First-principles data

Calculations on a bilayer with WSeTe on top of BiI3 with r²SCAN+rVV10 with HSE06 band edges (remark: unreliable, as it has next to no gap; this method failed a lab check: barrier for holes) yield a valence band step from WSeTe to BiI3 of -2.13 eV.
With r²SCAN+rVV10, we obtain for P63/mmc BN(0001) on Fm-3m GeTe(100) a separation work of 0.344 J/m2, a shortest nearest-neighbor distance across the interface of 3.60 angstrom and an interface dipole potential step ΔV of -0.291 eV.
With r²SCAN+rVV10, we obtain for I4/mmm Pt2Si (100) on a Fm-3m TiC (100) substrate a separation work of 2.53 J/m2, a shortest nearest-neighbor distance across the interface of 1.85 angstrom and a work function of Pt2Si minus that of TiC of 0.802 eV.
Calculations on a CdS/Cd0.3125Hg0.6875S heterostructure on a (001) ZnTe substrate with HSE06 + SOC yield a conduction band step from CdS to Cd0.3125Hg0.6875S of -0.801 eV, a valence band step from Cd0.3125Hg0.6875S to CdS of -0.438 eV, a calculated bandgap of CdS of 1.91 eV and a calculated bandgap of Cd0.3125Hg0.6875S of 0.674 eV.